| compound | case | theory | remark | initial-state In 1s core-level binding energy shift relative to the In average in the defect-free film [eV] | defect-induced initial-state shift in the In 1s binding energy of the same atom [eV] |
|---|---|---|---|---|---|
| amorphous indium-zinc oxide (5:1 In:Zn) | In atom (bonded to 5 O; 2.42 Å from the defect) at an O vacancy (charge +2; the missing O was bonded to 3 In and 1 Zn; nearest metals Zn at 1.3 Å, In at 2.3 Å, In at 2.4 Å, In at 2.9 Å and Zn at 3.2 Å) | DFT-r2SCAN | not checked against measurements; a learned potential made the glass; includes a lasting rearrangement of the glass; without the cell's charged background, about 0.2 eV higher per unit of positive charge; with the core hole its sign may differ | 0.49 | -0.01 |